| Compound | System | Theory | Remark | Result |
|---|---|---|---|---|
| gaseous CoI(CO) | name: carbonyliodocobalt | ωB97M-V//ωB97X-D3(BJ) | not checked against measurements; the double hybrid and the other functionals disagree | ionization energy without geometry relaxation 8.56 eV |
| non-crystalline In–Ga–Zn oxide with [In]:[Ga]:[Zn] = 4:1:1 | O atom (bonded to 3 In; 3.14 Å from the defect) at interstitial H (charge -1; as H on metal; nearest metals Zn at 1.6 Å, In at 1.8 Å, In at 3.0 Å, Ga at 3.2 Å and In at 3.2 Å) | LAK on r2SCAN geometries | such values missed their lab check; a learned potential made the glass; usually not the lowest form at this charge | ¹⁷O NMR quadrupolar coupling parameter C_Q 4.05 MHz |